First-principles data

r2SCAN+rVV10 predicts that the reaction NH2* + H* → NH* + H2(g) (elimination from an adsorbed fragment; the group's H leaves with the other site's H) at two neighbouring top atoms (In-NH2 and In-H) on otherwise H-covered InN(0001) (H on three top atoms in four, 1.30 nm² cell) (remark: the surface rearranged as it relaxed) has a d(H–H) at the TS (bond formed) of 0.83 angstrom, a R(N-H) in the transition-state geometry, bond broken of 1.79 angstrom, a R(In-H) in the transition-state geometry, bond broken of 2.15 angstrom and a lower bound on the imaginary mode frequency at the first-order saddle point of 541 1/cm.
r2SCAN+rVV10 gives the reaction SnH2* → Sn* + H2(g) (elimination from an adsorbed fragment; the group's H leaves with one of its own H atoms) bridging neighbouring atoms of two dimers in one row (Si and Si) on otherwise uncovered silicon (001) surface with 2×1 periodicity (2.36 nm² slab cell) a d(H–H) at the TS (bond formed) of 1.40 angstrom, a TS bond length of the shorter of the two Sn–H bonds that are cleaved of 1.78 angstrom, a TS bond length of the longer of the two Sn–H bonds that are cleaved of 1.92 angstrom and a lower bound on the imaginary mode frequency at the first-order saddle point of 1213 1/cm.
r2SCAN+rVV10 predicts that the reaction H* + H* → H2(g) (recombinative desorption) at neighbouring atoms of two dimers in one row (Si-H and Si-H) on H-covered Si(001)-2×1, with one Ga atom in the nearest like top site that isn't bonded to the site (no H on Ga, 2.36 nm² cell) has a d(H–H) at the TS (bond formed) of 0.80 angstrom, a TS bond length of the shorter of the two Si–H bonds that are cleaved of 2.28 angstrom, a TS bond length of the longer of the two Si–H bonds that are cleaved of 2.29 angstrom and a lower bound on the imaginary mode frequency at the first-order saddle point of 322 1/cm.
r2SCAN+rVV10 gives the reaction H* + H* → H2(g) (recombinative desorption) at the two atoms of one dimer (Si-H and Ge-H) on H-covered Si0.75Ge0.25(001)-2×1, strained to the lattice of Si (−1.0%) (2.36 nm² cell) (remark: one random arrangement of the alloy; other bonds change too; the surface rearranged as it relaxed) a d(H–H) at the TS (bond formed) of 1.01 angstrom, a R(Si-H) in the transition-state geometry, bond broken of 1.65 angstrom, a R(Ge-H) in the transition-state geometry, bond broken of 2.12 angstrom and a lower bound on the imaginary mode frequency at the first-order saddle point of 919 1/cm.
r2SCAN+rVV10 predicts that the reaction H2 → H* + H* on bare NiAl(110) (0.92 nm² cell) has a H-H distance at the transition state, for a bond that the reaction breaks of 1.21 angstrom, a minimum possible magnitude of the transition state's imaginary frequency of 914 1/cm and a zero-point energy difference between the transition state and the separated reactants of 0.02 eV.
r2SCAN+rVV10 predicts that the reaction O-H* + SiH(NMe2)3 → O-Si(NMe2)3* + H2 (SiH(NMe2)3 = tris(dimethylamino)silane) on amorphous SiO$_{2}$ film surface with an areal OH density of 4.1/nm² (lateral cell area: 1.45 nm²) (remark: one patch of a glass that a learned potential made; the slab has a lower form) has a H-H separation at the saddle point (bond formed in the reaction) of 0.77 angstrom, a d$_{TS}$(Si–O) of the bond formed in the reaction of 3.69 angstrom, a d$_{TS}$(H–O) of the bond formed in the reaction of 1.40 angstrom, a shorter of the two scissile oxygen–hydrogen bond distances at the transition state of 1.05 angstrom, an oxygen–hydrogen distance in the transition state for the longer of the two such bonds broken in the reaction of 2.00 angstrom and a Si–H separation at the saddle point for the bond that breaks of 2.19 angstrom.
r2SCAN+rVV10 gives the reaction H* + H* → H2(g) (recombinative desorption) at neighbouring atoms of two dimers in one row (Si-H and Si-H) on H-covered 2×1 Si$_{0.5}$Ge$_{0.5}$(001) surface (2.46 nm² slab cell) (remark: one random arrangement of the alloy) a d(H–H) at the TS (bond formed) of 0.80 angstrom, a TS bond length of the shorter of the two Si–H bonds that are cleaved of 2.29 angstrom, a TS bond length of the longer of the two Si–H bonds that are cleaved of 2.32 angstrom and a lower bound on the imaginary mode frequency at the first-order saddle point of 302 1/cm.
r2SCAN+rVV10 gives the reaction H2 → H* + H* (on the surface's metal atoms) on (2×1) oxygen-covered Mo(110) surface (½ ML in threefold sites) (lateral cell area: 1.12 nm²) a H-H distance at the transition state, for a bond that the reaction breaks of 1.01 angstrom, a minimum possible magnitude of the transition state's imaginary frequency of 593 1/cm and a zero-point energy difference between the transition state and the separated reactants of 0.04 eV.
r2SCAN+rVV10 predicts that the reaction H* + H* → H2(g) (recombinative desorption) at two neighbouring top atoms (Ge-H and Ge-H) on (111) face of germanium capped with hydrogen atoms (1.25 nm² slab cell) has a d(H–H) at the TS (bond formed) of 0.90 angstrom, a TS bond length of the shorter of the two Ge–H bonds that are cleaved of 2.01 angstrom, a TS bond length of the longer of the two Ge–H bonds that are cleaved of 2.01 angstrom and a lower bound on the imaginary mode frequency at the first-order saddle point of 86 1/cm.
r2SCAN+rVV10 gives the reaction H* + H* → H2(g) (recombinative desorption) at two bonded surface atoms (Ga-H and N-H) on otherwise clean GaN(11$\bar{2}$0) surface (1.14 nm² slab cell) a d(H–H) at the TS (bond formed) of 1.00 angstrom, a R(Ga-H) in the transition-state geometry, bond broken of 1.81 angstrom, a R(N-H) in the transition-state geometry, bond broken of 1.43 angstrom and a lower bound on the imaginary mode frequency at the first-order saddle point of 1421 1/cm.
r2SCAN+rVV10 gives the reaction H* + H* → H2(g) (recombinative desorption) at the two atoms of one dimer (Si-H and Si-H) on otherwise clean Si(001)-(2×1) with one C substituent in the nearest equivalent top site unbonded to the site (2.36 nm² slab cell) a d(H–H) at the TS (bond formed) of 0.97 angstrom, a TS bond length of the shorter of the two Si–H bonds that are cleaved of 1.67 angstrom, a TS bond length of the longer of the two Si–H bonds that are cleaved of 2.07 angstrom and a lower bound on the imaginary mode frequency at the first-order saddle point of 813 1/cm.
r2SCAN+rVV10 predicts that the reaction H* + H* → H2(g) (recombinative desorption) at two neighbouring top atoms (Ga-H and Ga-H) on H-covered GaN(0001), with one Mg atom in the nearest like top site that isn't bonded to the site (H on three top atoms in four, 1.05 nm² cell) (remark: other bonds change too; the saddle covers only a later part of the step; the surface rearranged as it relaxed) has a d(H–H) at the TS (bond formed) of 1.89 angstrom, a TS bond length of the shorter of the two Ga–H bonds that are cleaved of 1.60 angstrom, a TS bond length of the longer of the two Ga–H bonds that are cleaved of 3.07 angstrom and a lower bound on the imaginary mode frequency at the first-order saddle point of 480 1/cm.
r2SCAN+rVV10 predicts that the reaction H* + H* → H2(g) (recombinative desorption) at neighbouring atoms of two dimers in one row (Ge-H and Ge-H) on H-passivated Ge(001) (2×1) in which the first atom's dimer partner is one As atom (no hydrogen adsorbed on arsenic, 2.56 nm^2 supercell) has a d(H–H) at the TS (bond formed) of 0.91 angstrom, a TS bond length of the shorter of the two Ge–H bonds that are cleaved of 1.97 angstrom, a TS bond length of the longer of the two Ge–H bonds that are cleaved of 1.98 angstrom and a lower bound on the imaginary mode frequency at the first-order saddle point of 88 1/cm.
r2SCAN+rVV10 predicts that the reaction H* + H* → H2(g) (recombinative desorption) at neighbouring atoms of two dimers in one row (Ge-H and Ge-H) on fully strained Ge$_{0.875}$Sn$_{0.125}$(001)-(2×1) on the Ge lattice, H-covered, in-plane strain −1.9% (2.56 nm² slab cell) (remark: one random arrangement of the alloy) has a d(H–H) at the TS (bond formed) of 0.81 angstrom, a TS bond length of the shorter of the two Ge–H bonds that are cleaved of 2.14 angstrom, a TS bond length of the longer of the two Ge–H bonds that are cleaved of 2.21 angstrom and a lower bound on the imaginary mode frequency at the first-order saddle point of 65 1/cm.
r2SCAN+rVV10 gives the reaction O-H* + SiH3Me → O-SiH2Me* + H2 (SiH3Me = methylsilane) on amorphous Al2O3 with 7.2 OH per nm² (1.11 nm² cell) (remark: one patch of a glass that a learned potential made; other bonds change too; the slab has a lower form) a H-H separation at the saddle point (bond formed in the reaction) of 1.00 angstrom, a d$_{TS}$(Si–O) of the bond formed in the reaction of 1.66 angstrom, an O–H separation at the saddle point for the bond that breaks of 1.21 angstrom, a Si–H separation at the saddle point for the bond that breaks of 1.72 angstrom, a minimum possible magnitude of the transition state's imaginary frequency of 464 1/cm and a zero-point energy difference between the transition state and the separated reactants of -0.01 eV.
r2SCAN+rVV10 predicts that the reaction H* + H* → H2(g) (recombinative desorption) at neighbouring atoms of two dimers in one row (Ge-H and Ge-H) on otherwise clean germanium(001)-2×1 with one carbon atom bonded to the first atom as its dimer partner (2.56 nm² slab cell) has a d(H–H) at the TS (bond formed) of 1.02 angstrom, a TS bond length of the shorter of the two Ge–H bonds that are cleaved of 1.86 angstrom, a TS bond length of the longer of the two Ge–H bonds that are cleaved of 1.87 angstrom and a lower bound on the imaginary mode frequency at the first-order saddle point of 859 1/cm.
r2SCAN+rVV10 predicts that the reaction H* + H* → H2(g) (recombinative desorption) at the two atoms of one dimer (Ge-H and Sn-H) on H-covered Ge(001)-2×1 (2.56 nm² slab cell) (remark: the surface rearranged as it relaxed) has a d(H–H) at the TS (bond formed) of 1.13 angstrom, a R(Ge-H) in the transition-state geometry, bond broken of 1.68 angstrom, a R(Sn-H) in the transition-state geometry, bond broken of 2.32 angstrom and a lower bound on the imaginary mode frequency at the first-order saddle point of 1206 1/cm.
r2SCAN+rVV10 predicts that the reaction H* + H* → H2(g) (recombinative desorption) at the two atoms of one dimer (Si-H and Si-H) on Si(001)-(2×1), otherwise clean, 1 subsurface Sn atom under the site (2.36 nm² slab cell) has a d(H–H) at the TS (bond formed) of 0.99 angstrom, a TS bond length of the shorter of the two Si–H bonds that are cleaved of 1.66 angstrom, a TS bond length of the longer of the two Si–H bonds that are cleaved of 2.05 angstrom and a lower bound on the imaginary mode frequency at the first-order saddle point of 898 1/cm.
r2SCAN+rVV10 gives the reaction H* + H* → H2(g) (recombinative desorption) at neighbouring atoms of two dimers in one row (Si-H and Si-H) on Si(001)-(2×1), otherwise clean, 1 subsurface P atom under the site (2.36 nm² slab cell) (remark: a bare dimer is flat rather than buckled in some state; its electronic state is in doubt) a d(H–H) at the TS (bond formed) of 0.85 angstrom, a TS bond length of the shorter of the two Si–H bonds that are cleaved of 2.08 angstrom, a TS bond length of the longer of the two Si–H bonds that are cleaved of 2.10 angstrom and a lower bound on the imaginary mode frequency at the first-order saddle point of 214 1/cm.
r2SCAN+rVV10 gives the reaction H2 → H* + H* on clean Co(0001) (lateral cell area: 0.84 nm²) a H-H distance at the transition state, for a bond that the reaction breaks of 1.14 angstrom, a minimum possible magnitude of the transition state's imaginary frequency of 875 1/cm and a zero-point energy difference between the transition state and the separated reactants of -0.01 eV.
r2SCAN+rVV10 gives the reaction H* + H* → H2(g) (recombinative desorption) at two bonded surface atoms (Ga-H and As-H) on otherwise clean GaAs(110) surface (1.35 nm² slab cell) a d(H–H) at the TS (bond formed) of 1.17 angstrom, a R(Ga-H) in the transition-state geometry, bond broken of 1.67 angstrom, a R(As-H) in the transition-state geometry, bond broken of 1.82 angstrom and a lower bound on the imaginary mode frequency at the first-order saddle point of 1093 1/cm.
r2SCAN+rVV10 gives the reaction N-H* + SiH3(nBu) → N-SiH2(nBu)* + H2 (SiH3(nBu) = butylsilane) on amorphous Si$_{3}$N$_{4}$ surface with 4.3 NH$_{2}$ nm⁻² and 4.3 NH nm⁻² (lateral cell area: 1.16 nm²) (remark: one patch of a glass that a learned potential made; the slab has a lower form) a H-H separation at the saddle point (bond formed in the reaction) of 1.17 angstrom, a d$_{TS}$(Si–N) of the bond formed in the reaction of 1.85 angstrom, a N–H separation at the saddle point for the bond that breaks of 1.21 angstrom, a Si–H separation at the saddle point for the bond that breaks of 1.87 angstrom, a minimum possible magnitude of the transition state's imaginary frequency of 1264 1/cm and a zero-point energy difference between the transition state and the separated reactants of -0.08 eV.
r2SCAN+rVV10 predicts that the reaction H* + H* → H2(g) (recombinative desorption) at two neighbouring top atoms (Ga-H and Ga-H) on H-covered GaN(0001), with one Si atom in the nearest like top site that isn't bonded to the site (H on three top atoms in four, 1.05 nm² cell) has a d(H–H) at the TS (bond formed) of 0.81 angstrom, a TS bond length of the shorter of the two Ga–H bonds that are cleaved of 1.98 angstrom, a TS bond length of the longer of the two Ga–H bonds that are cleaved of 2.35 angstrom and a lower bound on the imaginary mode frequency at the first-order saddle point of 215 1/cm.
r2SCAN+rVV10 gives the reaction H* + H* → H2(g) (recombinative desorption) at the two atoms of one dimer (Si-H and Si-H) on H-covered Si(001)-2×1, with one Sb atom just under the site (2.36 nm² cell) (remark: its electronic state is in doubt) a d(H–H) at the TS (bond formed) of 1.02 angstrom, a TS bond length of the shorter of the two Si–H bonds that are cleaved of 1.79 angstrom, a TS bond length of the longer of the two Si–H bonds that are cleaved of 1.84 angstrom and a lower bound on the imaginary mode frequency at the first-order saddle point of 1427 1/cm.
r2SCAN+rVV10 gives the reaction H2 → H* + H* (on the surface's metal atoms) on Ru(0001), with a quarter layer of O in hcp hollows (2×2) (1.01 nm² cell) a H-H distance at the transition state, for a bond that the reaction breaks of 1.23 angstrom, a minimum possible magnitude of the transition state's imaginary frequency of 755 1/cm and a zero-point energy difference between the transition state and the separated reactants of 0.03 eV.
r2SCAN+rVV10 predicts that the reaction H* + H* → H2(g) (recombinative desorption) at neighbouring atoms of two dimers in one row (Ge-H and Ge-H) on otherwise clean germanium(001)-2×1 with one phosphorus atom bonded to the first atom as its dimer partner (2.56 nm² slab cell) has a d(H–H) at the TS (bond formed) of 0.94 angstrom, a TS bond length of the shorter of the two Ge–H bonds that are cleaved of 1.93 angstrom, a TS bond length of the longer of the two Ge–H bonds that are cleaved of 1.93 angstrom and a lower bound on the imaginary mode frequency at the first-order saddle point of 234 1/cm.
r2SCAN+rVV10 gives the reaction AsH3(g) + H* → AsH2* + H2(g) (exchange with a surface group; the molecule's H atom bonds to the surface group's H atom, and the rest of the molecule stays on the surface) at a surface P atom on H-covered 2×2 GaP(001) surface (every dimer bearing a single H, lateral cell area of 1.18 nm²) a d(H–H) at the TS (bond formed) of 0.88 angstrom, a R(As-H) in the transition-state geometry, bond broken of 1.97 angstrom, a R(P-H) in the transition-state geometry, bond broken of 1.94 angstrom and a lower bound on the imaginary mode frequency at the first-order saddle point of 302 1/cm.